formula, symmetry, system, theory, theoretical bandgap [eV], experiment
ScHf₃N, Cmcm, -, HSE06 hybrid DFT, 0.00, -
Mo₂B₃, Imm2, -, HSE12s, 0.00, -
Li2BiAsO6, C2, -, HSE06 hybrid DFT, 3.37, -
MnSr₂O₂Cl₂, I4/mmm, -0.8% uniaxial deformation along [001], HSE06 hybrid DFT, 1.45, -
FrRbK2OCl2, I4mm, -, DSH, 4.36, -
Co₂B, I4/mcm, +1.6% biaxial strain parallel to (001), PBEsol+DMFT, 0.00, "unstrained Co2B (I4/mcm): band gap = 0 eV (a metal, no gap)"
thortveitite (Sc2Si2O7), C2/m, -, DD-r²SCANH, 8.08, -
AgTeO, P1, -3% biaxial strain parallel to (001), HSE06 hybrid DFT, 0.82, -
InAgSn, P4/nmm, -, HSE06 hybrid DFT, 0.00, -
IrScMgSi, F-43m, -, r2SCAN meta-GGA, 1.02, -
La2TaNb3Ir4, C222, -, SG4, 0.00, -
B₃N₂As, P3m1, -, HISS, 0.00, -
GeSb₂Se₂Te₂, R-3m, +2% biaxial strain parallel to (10-10), DFT (PBEsol), 0.00, -
KCsH₂, R3m, -, B3LYP, 4.12, -
Ba₆Te₂S₃Se, C2, -, r²SCAN+D4, 2.11, -
AlCo₃Ti₂, Cmmm, -, DFT (PBEsol), 0.00, -